DFT results

Formula	Space group	System	lab value	Theory	Result
FePt2Ni8	-	(100) film, about 12 Å thick (on the ordered crystal's own axes)	-	GGA-PBEsol	magnetic moment 0.8 μB per atom
AgZnTe₂	I-42d, No. 122	(110) slab, 4.4 Å thick film	-	r²SCAN	average nearest-neighbor distance 2.584 Å; slab thickness between the outermost nuclei 2.818 Å; minimum interatomic distance 2.543 Å
Rh₅Pt₂	I4/mmm, No. 139	V_{Rh}⁰ (site 3 of 3), calculated in a cell of 35 atoms	-	r²SCAN	DOS within ~0.4 eV of EF 1.387 states/eV per atom
Pb₂Sb₂O₄ICl	Amm2, No. 38	-	-	AM05	E_f -1.2 eV/atom
YNiZn3	P21/m	(010) surface, 6.0 Å film	-	GGA-PBEsol	E_vac − EF 3.7 eV
Zr₅Sb₃Se	P6₃/mcm, No. 193	Seᵢ⁰, 36-atom cell, chemical potentials of the pure elements	-	r²SCAN	formation energy E_f 2.9 eV
Ca₃Au₂Ga₇	C2/m, No. 12	-	-	HSE12	DOS within ~0.4 eV of EF 0.274 states/eV per atom
Y6In2N	Fm-3m	Tl substituting for In, 1 in 8	-	r²SCAN	a 9.714 Å; average bond length at the dopant site (12 nearest neighbors) 3.442 Å; relative variation of the volume per atom -0.033 %
Zr₄NiZn₃	P4/mmm, No. 123	-	-	WC	DOS within ~0.4 eV of EF 0.794 states/eV per atom
LaPtAuSi₂	P4/nmm, No. 129	(100) slab, 12.9 Å thick film	-	r2SCAN+SOC	E_vac − EF 4.1 eV
Al₂S₃	I4₁md, No. 109	-	Al2S3 (wurtzite): band gap = 4.1 eV (298 K)	PBE0	computed E_gap 5.0 eV
Ba₂Au₄Sn₃Sb	C222, No. 21	Cs_{Ba}, substitution level 1/6	-	HSE	energy of substitution 2.3 eV
hexagonal Gd2O3	P-3m1	Se substituting for O (4-fold site), 1 in 18	-	r²SCAN	total magnetization of the cell 84 Bohr magnetons; largest atomic spin magnetic moment 6.933 Bohr magnetons
Zr₂NiSi₂	C2/m, No. 12	Sb_{Si} (4-fold site), substitution level 1/12	-	r2SCAN+rVV10	DOS within ~0.4 eV of EF 0.517 states/eV per atom
CoNiAl₆	P-6m2, No. 187	-	-	r²SCAN	DOS within ~0.4 eV of EF 0.303 states/eV per atom
Ge3Sn3Pb2	C2	-	-	r²SCAN	crystallographic density Dx 6.446 g/cm³; average nearest-neighbor distance 2.638 Å; a 8.946 Å; unit cell dimension b 12.68 Å; length of lattice vector c 6.337 Å; angle between the a and c axes of the conventional cell 134.9 °